Simulation summary

compound  space group  system  method  theoretical VBM–CBM gap [eV]
orthorhombic Rb4Li2BiSb  Amm2  +1.5% [001] uniaxial strain  HSE12  1.2